Simulation summary

## Si (Fd-3m, cubic), interstitial Zr at the 30° Shockley partial, Burgers vector 1/6⟨112⟩, line along ⟨110⟩, glide plane (111), core structure: glide set, with its core atoms paired along the line, one defect per 15.4 Å of line
r2SCAN meta-GGA results
remark: not checked against measurements
transition level above the bulk valence band (+1/0, at the core): 0.44 eV
transition level above the bulk valence band (+1/0, in the bulk): 0.64 eV
transition level above the bulk valence band (0/-1, in the bulk): 0.70 eV

## GaAs (F-43m, cubic), As vacancy at the As core of the Lomer edge dislocation, Burgers vector 1/2⟨110⟩, line along ⟨110⟩, glide plane (001), core structure: 5/7 ring, one defect per 16.0 Å of line
HSE06 on r2SCAN geometries results
remark: not checked against measurements; includes the potential of a charged line, which depends on the cell; the crystal between the cell's cores is strongly sheared
transition level above the bulk valence band (+1/-1, at the core): 0.53 eV

## InP (F-43m), S on P's site at the In core of the perfect 60° dislocation, Burgers vector 1/2⟨110⟩, line along ⟨110⟩, glide plane (111), core structure: glide set, with a 5/7 ring and a single period, one defect per 16.7 Å of line
HSE06 on r2SCAN geometries results
remark: not checked against measurements; includes the potential of a charged line, which depends on the cell
transition level above the bulk valence band (+1/0, at the core): 1.11 eV